Calculated properties

With DFT-HSE06, we obtain for ordered GaSb$_{0.125}$As$_{0.875}$ (F$\bar{4}$3m) a Heyd–Scuseria–Ernzerhof (HSE06) bulk modulus B of 69 GPa, a G$_{HSE06}$ of 45 GPa and a Young's modulus calculated with HSE06 of 111 GPa. Calculations on CaFe2O4-type BaGd$_{2}$O$_{4}$ with DFT-HSE06 yield a theoretical electronic band gap of 4.70 eV.